DFT results

Formula, Space group, Functional, Result
Sr₈CrRh₃O₁₆, I4̄2m, r²SCAN, Sr 4d partial density of states at the Fermi level per eV per Sr atom 0.042; Cr 3d partial density of states at the Fermi level per eV per Cr atom 1.39; Rh 4d partial density of states at the Fermi level per eV per Rh atom 1.46; O 2p partial density of states at the Fermi level per eV per O atom 0.24
Mg₃AgBi, P2₁/m, r²SCAN, Ag 4d partial density of states at the Fermi level per eV per Ag atom 0.029; Bi 6s partial density of states at the Fermi level per eV per Bi atom 0.024; Bi 6p partial density of states at the Fermi level per eV per Bi atom 0.25
ZrVAs, Pnma, r²SCAN, Zr 4d partial density of states at the Fermi level per eV per Zr atom 0.30; V 3d partial density of states at the Fermi level per eV per V atom 0.37; As 4s partial density of states at the Fermi level per eV per As atom 0.005; As 4p partial density of states at the Fermi level per eV per As atom 0.048
Ir₂FeAl, Fm3̄m, r²SCAN, Ir 5d partial density of states at the Fermi level per eV per Ir atom 0.30; Fe 3d partial density of states at the Fermi level per eV per Fe atom 1.17; Al 3p partial density of states at the Fermi level per eV per Al atom 0.089